Pr2O2S(01-11) (P-3m1) with an In6WO12(11-20) (R-3) overlayer by r²SCAN+rVV10 with HSE06 band edges (remark: 4f levels left out) => valence offset (film less substrate) -1.54 eV, conduction offset (film less substrate) -1.70 eV
P63/mmc ZrNi3(10-10) on Fddd TiSi2(111) by r²SCAN+rVV10 => work of separation 3.87 J/m², shortest distance across 2.15 Å, contact potential 0.31 eV
NiF2(100) (P42/mnm) with a Cu2ZnSiS4(110) (Pmn21) overlayer by r²SCAN+rVV10 with HSE06 band edges => valence offset (film less substrate) 3.12 eV, conduction offset (film less substrate) -0.17 eV
Fm-3m NiSi2(111) on Pnnm RuSb2(010) by r²SCAN+rVV10 with HSE06 band edges (remark: this method failed a lab check: a barrier's change between two metals on one substrate) => electron barrier -0.08 eV, hole barrier 0.60 eV
CuS2/SiGe(100) by r²SCAN with HSE06 band edges (remark: this method failed its lab check) => electron barrier 0.52 eV, hole barrier 0.51 eV
Ca(111) on Al2O3(100) (β-gallia structure) by r²SCAN+rVV10 with HSE06 band edges => electron barrier 1.22 eV
YPt2(110) (Fd-3m)/Gd2Sn2O7(110) (Fd-3m) by r²SCAN+rVV10 => shortest distance across 2.13 Å, interface dipole -0.31 eV
AlxGa1−xN (x = 0.3125)/GaN on a (10−10) Al0.4375Ga0.5625N substrate by HSE06 with spin–orbit coupling => electron barrier from the first layer into the second -0.314 eV, calculated first layer's gap 3.951 eV, calculated second layer's gap 3.364 eV
HfSiO4 with a crystalline Nb3YN4 metal gate, with 2 interfacial O atoms per nm² by r²SCAN (remark: a learned potential made the glass) => work function of the parted electrode 3.897 eV, unrelaxed work of separation 2.360 J/m²
Zr3Ir/AlP(001) by r²SCAN => interface energy -0.11 J/m²
GaAs(100) (F-43m) with an AlGaAs2(001) (P-4m2) [zincblende (100)] overlayer, coincidence cell 2 by r²SCAN+rVV10 with dielectric-dependent hybrid r²SCAN band edges (remark: not checked against measurements) => valence offset (film less substrate) -0.28 eV, conduction offset (film less substrate) 0.23 eV; vs measured: the interface of GaAs with Ga0.5Al0.5As: valence band offset = 210 meV (in size, deduced from two-dimensional hole gas at modulation-doped heterojunction)
SrAg5(11-21) (P6/mmm) contact on Al2O3(01-12) (R-3c) by r²SCAN+rVV10 with HSE06 band edges (remark: this method failed a lab check: a barrier's change between two metals on one substrate) => electron barrier 3.64 eV, hole barrier 4.56 eV